Computed values

- periclase (magnesium monoxide), magnesium-site bismuth, charge state +3, free-carrier scattering neglected, defect concentration 1 × 10²⁰ cm⁻³: PBEsol (partly with r2SCAN force constants) + T-matrix and Boltzmann transport (remark: the same calculation in r2SCAN missed its lab check on dopants that give free carriers) lattice thermal conductivity κL at room temperature in the mass-only approximation for defect scattering 41.6 W/(m·K)
- indium zinc oxide (amorphous, 1 In per 2 Zn), O atom (neighbours Zn at 1.98 Å (which has 4 O), Zn at 1.99 Å (4 O), Zn at 2.00 Å (4 O), In at 2.08 Å (5 O); 2.38 Å from the defect) at an O vacancy (charge +2; the missing O was bonded to 2 In and 2 Zn; nearest metals In at 2.4 Å, Zn at 2.5 Å, Zn at 2.7 Å, In at 2.8 Å and Zn at 2.9 Å): DFT-r2SCAN (remark: such values missed their lab check; a learned potential made the glass; includes a lasting rearrangement of the glass) ¹⁷O quadrupole coupling C_Q (eQV_zz/h) -3.37 MHz, quadrupolar asymmetry 0.46
- non-crystalline In–Ga–Zn oxide with [In]:[Ga]:[Zn] = 5:1:6, O atom (bonded to 1 Ga and 3 Zn; 2.01 Å from the defect) at interstitial H (charge -1; as a hydroxyl; nearest metals Zn at 2.4 Å, Zn at 2.4 Å, Zn at 2.4 Å, Ga at 2.6 Å and In at 2.7 Å): LAK on r2SCAN geometries (remark: such values missed their lab check; a learned potential made the glass; it may ionize in a larger cell; metals trap two of the electrons, and in HSE06 such forms are almost never as stable as charge +1; includes a lasting rearrangement of the glass) ¹⁷O quadrupole coupling C_Q (eQV_zz/h) -2.33 MHz
- fluorinated bixbyite Y2O3(111), with 3.1 F per nm², reaction Y* + 3 F* + 3 CH3OH(g) → Y vacancy + Y(OCH3)3(g) + 3 HF(g) at a top Y atom (originally bonded to 3 O and 3 F), 1.94 nm² cell: HSE06-D3(BJ)//r2SCAN+rVV10 (remark: r2SCAN+rVV10 missed its lab check on which materials etch) overall ΔE per removed atom 10.20 eV
- the aqueous cleavage of the Si-O bond of Si(OH)2-O in the ring Si(OH)2O(SiH2O) (a cluster model of strained SiO2) by F⁻ with NH4⁺, 3 further explicit waters, etchant at 1 mol/L, its parts already together, associative path: r2SCAN-D4/SMD//B3LYP-D4 (remark: this method missed its lab check) Gibbs energy of activation at 25 °C taken as the largest increase from the reactants or any preceding minimum 13.5 kJ mol⁻¹, log₁₀(k_TST/s⁻¹) per bond (25 °C, [preassociated etchant] = 1 M) 10.4
- zinc-blende SiGe, pair made of the silicon vacancy and germanium-site tin, an ordered alloy, charge +1, spin 1/2, about Cs symmetry, nucleus: Ge with 3 Si at 2.40 to 2.43 Å, with the most spin: r2SCAN on HSE06 geometries (remark: sensitive to the k-mesh) site spin magnetisation (Voronoi-cell integration) 0.269 electrons
- tetragonal (P42/nmc) HfO2 with La on 9.38% of the cation sites and V on 9.38% of the cation sites, stress-free, one quasi-random Hf26La3V3O64 cell: r2SCAN+rVV10 (remark: this method missed its lab check; the polar phase is strongly distorted; the tetragonal cell is distorted, and is tetragonal only on average) energy referenced to the polar Pca21 structure -25.1 meV per formula unit
- Ni [Fm-3m], free-standing 2.2 nm thick (111) film, 11 atomic layers: RPBE on rescaled PBEsol geometries (remark: this method missed its lab check on elements' work functions) Φ 4.82 eV
- amorphous Ga-Zn oxide (Ga:Zn = 2:1), O atom (bonded to 2 Ga and 1 Zn; 3.76 Å from the defect) at an O vacancy holding two H (charge 0; as two H on metals; the missing O was bonded to 2 Ga and 2 Zn; nearest metals Ga at 2.2 Å, Ga at 2.4 Å, Zn at 2.5 Å, Zn at 2.6 Å and Ga at 3.6 Å): HSE06 on r2SCAN geometries (remark: such values missed their lab check; a learned potential made the glass; the sign means little, as η is near 1) ¹⁷O quadrupole coupling C_Q (eQV_zz/h) -4.65 MHz
- indium zinc oxide (amorphous, 1 In per 3 Zn), O atom (bonded to 1 In and 3 Zn; 3.52 Å from the defect) at an O vacancy with one H 3.5 Å away (charge -1; as H on metal; the missing O was bonded to 1 In and 3 Zn; the metals nearest to the vacant site are Zn at 1.5 Å, Zn at 2.0 Å, Zn at 2.1 Å, In at 2.1 Å and In at 3.5 Å): DFT-r2SCAN (remark: such values missed their lab check; a learned potential made the glass; it may ionize in a larger cell; metals trap two of the electrons, and in HSE06 such forms are almost never as stable as charge +1) ¹⁷O quadrupole coupling C_Q (eQV_zz/h) -1.26 MHz, quadrupolar asymmetry 0.13
- amorphous Al2O3 on β-Ga2O3(-201), O atom (bonded to 3 Ga at 1.88 to 1.97 Å; 4.8 Å from the defect's centre; 1.4 Å into the β-Ga2O3 from the interface) at an O vacancy (charge 0; 6.0 Å into the β-Ga2O3 from the interface) in a stack: PBEsol ΔSCF on HSE06 geometries (remark: atoms' shifts narrowly missed their lab check; one small model of the interface; the glass has partly ordered) O 1s core-level shift relative to the same atom in the defect-free structure -0.04 eV, contribution of initial-state effects to the oxygen 1s XPS shift compared with the same atom without the defect -0.01 eV, ΔEB^final(O 1s), screening term only, vs. the same atom without the defect -0.03 eV
- quartz (silicon(IV) oxide) [P3221, #154], fluorine at an interstitial site, total magnetic moment 0 μB for q = +1 and 1 μB for q = 0, metastable configuration at q = 0: DFT-r2SCAN (remark: the same atoms are lower as another defect; this method missed its lab check) transition level ε(+/0) measured from the VBM 0.09 eV, transition level ε(+/0) measured down from the CBM 6.52 eV